Calculated properties

crystal  space group  system  functional  mean outward shift of the defect site's first shell of neighbours [Å]  largest shift of a host atom [Å]
TiWRu3Co3  P4mm  neutral Vac_Ti defect, 32 atoms per supercell  DFT-r2SCAN  -0.081  0.214